Simulation summary

When MnZn (No. 123) is calculated with RPA@PBEsol (remark: doubtful: it includes the strain energy of another functional's geometry), the energy of formation is -0.02 eV/atom. We ran hybrid DFT (HSE06) on Al4PAsSb2 (No. 8) (uniaxial [001] strain of -1.5%) and found that its volume is 25.0 Å³/atom. We ran DFT (r2SCAN) on K2CrCl2Br2 (No. 139) and found that its volume is 28.6 Å³/atom. When WFeNi6 (No. 123) (P = 5 GPa) is calculated with DFT (r2SCAN), the net moment is 0.69 μB/atom. We ran BEEF-vdW on CdZn4Se4Te (No. 160) ((0001) plane strained biaxially by -1%) and found that its energy relative to the unstrained cell is 1.801 meV/atom and its mean in-plane stress, positive in tension is -0.940 GPa. We ran EAM (force field) on Ag5Al7 (No. 38) (remark: doubtful: it relaxed to a cell whose proportions differ from the given one's by over 8%) and found that its shear modulus (Hill average) is 28.91 GPa, its Young's modulus (Hill average) is 79.24 GPa, its Poisson's ratio (Hill average) is 0.371, its longitudinal speed of sound in a polycrystal is 4.827 km/s, its transverse speed of sound in a polycrystal is 2.189 km/s and its elastic Debye temperature is 287.4 K. When AuSbO2 (No. 166) ((0001) plane strained biaxially by -3%) is calculated with DFT (r2SCAN), the lattice constant a is 3.503 Å, the density is 8.722 g/cm³, the shortest distance from Sb to its first shell of neighbours is 2.306 Å, the longest distance from Sb to its first shell of neighbours is 2.306 Å and the strain normal to the (0001) plane is 3.031 %. When Pb2NiF6 (No. 164) is calculated with DFT (r2SCAN), the calculated band gap is 3.12 eV.